Task: estimate the PBEsol on r²SCAN+rVV10 geometries result for an unsupported (100) nanosheet comprising 8 cationic layers of t-HfO2 (P42/nmc) (reference cell for hkl: 3.6 × 3.6 × 5.2 Å, adsorbate loading per face: 4 H2O per 37 Å²) (remark: the same calculation in r2SCAN+rVV10 missed its lab check; it may have no barrier to the lower form; rough, as the bare film leaves this phase; only metastable).
Answer: energy change from the bare film (per H2O taken up, negative if favorable) -1.050 eV

Task: estimate the HSE06 on r²SCAN+rVV10 geometries result for a vacuum-separated Hf0.5Zr0.5O2 (001) slab containing 6 cation planes and constructed from the non-centrosymmetric orthorhombic structure (space group Pca2_1) (polar axis c, Hf and Zr in alternate planes, with 2 × (O added as a peroxide) on each face per 26 Å² cell, faces named by its polarization as cut) (remark: not checked against measurements; the film left that phase as it relaxed, and what it became depends on the search; rough, as the bare film leaves this phase).
Answer: energy change from the bare film (per O added as a peroxide, taking up O2, negative if favorable) 0.497 eV